First-principles data

monoclinic barium iridium arsenide (BaIr2As2) (C2/c); DFT (r2SCAN); average QTAIM atomic volume of Ba 26.9 Å3; average QTAIM atomic volume of Ir 23.1 Å3; average QTAIM atomic volume of As 19.1 Å3
monoclinic LaRbSiTe4 (P21/m); r2SCAN+rVV10; average QTAIM atomic volume of Rb 30.0 Å3; average QTAIM atomic volume of La 24.0 Å3; average QTAIM atomic volume of Si 14.8 Å3; average QTAIM atomic volume of Te 46.7 Å3
tetragonal Al2Fe2Mn2CrW (P-4m2); DFT (r2SCAN); average QTAIM atomic volume of W 18.6 Å3; average QTAIM atomic volume of Cr 12.9 Å3; average QTAIM atomic volume of Mn 14.0 Å3; average QTAIM atomic volume of Fe 14.9 Å3; average QTAIM atomic volume of Al 9.6 Å3
tetragonal LiBa4CuO10C2 (I-42m); DFT (r2SCAN); average QTAIM atomic volume of Li 3.3 Å3; average QTAIM atomic volume of Ba 22.9 Å3; average QTAIM atomic volume of Cu 11.5 Å3; average QTAIM atomic volume of C 2.9 Å3; average QTAIM atomic volume of O 14.1 Å3